{"formula": "substitutional Ti on the Sc sublattice at the Al3Sc(111)/bilayer graphene coincidence interface", "case": "one solute per 0.87 nm² of interface, 3:16 surface-cell match, rotation angle 30°, graphene under 1.8% and 1.8% in-plane strain", "xc": "r2SCAN+rVV10", "remark": "not checked against measurements; an idealized interface, with no sites tried inside the graphene", "free-surface segregation energy from a substitutional site in bulk Al3Sc (negative if bound), solute on the Al3Sc fracture surface [eV]": -0.23}
{"formula": "P substituting for Sc at the coincidence interface of Al3Sc(111) with Ru(0001)", "case": "one solute atom per 0.87 nm², matched at 3:13 surface cells, rotated by 16.1°, Ru strained by 2.7% and 2.7%", "xc": "DFT-r2SCAN", "remark": "not checked against measurements; an idealized interface, with no sites tried inside the Ru; the conductor would break within itself first", "free surface segregation energy, substitutional bulk Al3Sc reference, solute at the Ru fracture surface, negative for binding [eV]": -2.75}
{"formula": "Ti in place of Sc at the Al3Sc(111)/SiC(111) (3C polytype, Si-terminated) coincidence interface", "case": "1.16 nm² of interface per solute atom, surface cell ratio 4:13, relative rotation 13.9°, residual SiC strain 4.1% / 4.1%", "xc": "DFT-r2SCAN", "remark": "not checked against measurements; an idealized interface, with no sites tried inside the SiC; the conductor would break within itself first", "free-surface segregation energy from a substitutional site in bulk Al3Sc (negative if bound), solute on the Al3Sc fracture surface [eV]": -0.23}
{"formula": "W substituting for Sc at the coincidence interface of Al3Sc(111) with Ti(0001)", "case": "one solute atom per 0.87 nm², matched at 1:4 surface cells, rotated by 0°, Ti strained by -1.6% and -1.6%", "xc": "DFT-r2SCAN", "remark": "not checked against measurements; an idealized interface, with no sites tried inside the Ti; the conductor would break within itself first", "free surface segregation energy, substitutional bulk Al3Sc reference, solute at the Ti fracture surface, negative for binding [eV]": 3.06}